Computed values

[r2SCAN] (110)-oriented TaNi₂ surface (I4/mmm), TaNi₂ termination above TaNi₂: outward relaxation of surface Ni atoms relative to the slab center = -0.11 Å, outward relaxation of surface Ta atoms relative to the slab center = -0.01 Å
[r2SCAN+U] (011̄2)-oriented GaMoF₆ surface (R3̄), F termination above 2 F: outward relaxation of surface F atoms relative to the slab center = -0.01 Å
[r2SCAN] (101̄2)-oriented ordered Ba₀.₅Ca₀.₅ZnGe surface (P3̄m1), Ge termination above Zn: outward relaxation of surface Ge atoms relative to the slab center = -0.12 Å
[r2SCAN+rVV10] (110)-oriented ordered Hg₀.₇₅Zn₀.₂₅S surface (P4̄3m), a half-occupied layer of Hg termination above S: outward relaxation of surface Hg atoms relative to the slab center = -0.68 Å
[r2SCAN] ScTiRu2 (Fm-3m), (111) surface, ending in half a plane of Sc over Ru: outward relaxation of surface Sc atoms relative to the slab center = -0.07 Å
[r2SCAN] (101)-oriented LaFe₂Ge₂ surface (I4/mmm), Ge termination above Fe: outward relaxation of surface Ge atoms relative to the slab center = -0.12 Å
[r2SCAN] (101)-oriented Ti₅RhSb₂ surface (I4/mcm), Ti termination above Sb: outward relaxation of surface Ti atoms relative to the slab center = -0.39 Å
[r2SCAN] Bi2Ga2Al2O9 (Pbam), (010) surface, ending in Bi (out of BiGa) over 2 O, Ga (out of BiGa) and O: outward relaxation of surface Bi atoms relative to the slab center = -0.06 Å
[r2SCAN] CoS2 (Pa-3), (100) surface, ending in S over Co: outward relaxation of surface S atoms relative to the slab center = 0.07 Å
[r2SCAN] (100)-oriented ZrCuSiAs-type LaMnAsO surface (P4/nmm), LaMnAsO termination above LaMnAsO: outward relaxation of surface La atoms relative to the slab center = -0.20 Å, outward relaxation of surface Mn atoms relative to the slab center = -0.21 Å, outward relaxation of surface As atoms relative to the slab center = -0.04 Å, outward relaxation of surface O atoms relative to the slab center = -0.07 Å
[r2SCAN] (310)-oriented Mn₂Ga₅ surface (P4/mbm), Ga termination above Mn: outward relaxation of surface Ga atoms relative to the slab center = 0.34 Å
[r2SCAN] Ca3Cu4Al2 (C2/m), (010) surface, ending in Ca3Cu4Al2 over Ca3Cu4Al2: outward relaxation of surface Al atoms relative to the slab center = -0.08 Å, outward relaxation of surface Cu atoms relative to the slab center = -0.18 Å
[r2SCAN] (110)-oriented CaPd₄Ag surface (F4̄3m), a half-occupied layer of Pd termination above CaPd₂Ag: outward relaxation of surface Pd atoms relative to the slab center = -0.17 Å
[r2SCAN+rVV10] cinnabar (HgS), (101̄0) surface plane, a half-occupied layer of S termination above Hg: outward relaxation of surface S atoms relative to the slab center = 0.08 Å
[r2SCAN] (010)-oriented ScGe₃ surface (Cmcm), 2 Ge termination above Sc: outward relaxation of surface Ge atoms relative to the slab center = 0.01 Å
[r2SCAN] La5Pb3 (P63/mcm), (10-10) surface, ending in Pb over La: outward relaxation of surface Pb atoms relative to the slab center = -0.08 Å
[r2SCAN] (001)-oriented Ca₅Ag₂Ga surface (I4/mcm), a half-occupied layer of Ga termination above 2 Ca: outward relaxation of surface Ga atoms relative to the slab center = -0.75 Å
[r2SCAN] (010)-oriented Mo₂RuB₂ surface (Pnnm), B termination above Ru: outward relaxation of surface B atoms relative to the slab center = -0.21 Å
[r2SCAN+U] (213̄4)-oriented CaVO₂ surface (R3̄m), CaVO₂ termination above CaVO₂: outward relaxation of surface O atoms relative to the slab center = -0.10 Å, outward relaxation of surface V atoms relative to the slab center = -0.23 Å, outward relaxation of surface Ca atoms relative to the slab center = 0.06 Å
[r2SCAN] (010)-oriented monoclinic TbNbO₄ surface, 2 O termination above Tb: outward relaxation of surface O atoms relative to the slab center = -0.03 Å
[r2SCAN] (111)-oriented B2 HoAu surface, a half-occupied layer of Au termination above Ho: outward relaxation of surface Au atoms relative to the slab center = -0.40 Å
[r2SCAN] (221)-oriented Lu₂Ni₃B₆ surface (Cmmm), 2 B termination above B: outward relaxation of surface B atoms relative to the slab center = -0.15 Å
[r2SCAN] (100)-oriented Pd₅Al₃ surface (Pbam), Pd termination above Al: outward relaxation of surface Pd atoms relative to the slab center = -0.18 Å
[r2SCAN] (310)-oriented B2 TiPt surface, TiPt termination above TiPt: outward relaxation of surface Ti atoms relative to the slab center = -0.42 Å, outward relaxation of surface Pt atoms relative to the slab center = 0.04 Å
[r2SCAN+rVV10] NaAlI4 (Pnma), (011) surface, ending in I over I and I: outward relaxation of surface I atoms relative to the slab center = -0.13 Å
[r2SCAN] (111̄)-oriented BeAs₂ surface (C2/c), Be₃As₃ termination above 4 As: outward relaxation of surface Be atoms relative to the slab center = -0.48 Å, outward relaxation of surface As atoms relative to the slab center = 0.19 Å
[r2SCAN+rVV10] (001)-oriented Ba₂La₂Se₅ surface (Cmce), a half-occupied layer of Ba₂Se termination above LaSe₂: outward relaxation of surface Ba atoms relative to the slab center = -0.16 Å, outward relaxation of surface Se atoms relative to the slab center = 0.55 Å
[r2SCAN] (100)-oriented Ba₂Ge surface (Pnma), Ba termination above Ba: outward relaxation of surface Ba atoms relative to the slab center = -0.58 Å
[r2SCAN] (010)-oriented MnFeAl₂ surface (Pmmm), a half-occupied layer of Al termination above MnFe: outward relaxation of surface Al atoms relative to the slab center = -0.12 Å
[r2SCAN] NdYbS3 (Cmcm), (011) surface, ending in S over S, S and Nd2Yb2: outward relaxation of surface S atoms relative to the slab center = -0.25 Å
[r2SCAN] (111)-oriented YBiO₄ surface (P2/c), a half-occupied layer of O termination above O, a half-occupied layer of O and O: outward relaxation of surface O atoms relative to the slab center = -0.80 Å
[r2SCAN] SmPd2Ge2 (I4/mmm), (001) surface, ending in half a plane of Sm over Ge: outward relaxation of surface Sm atoms relative to the slab center = -0.44 Å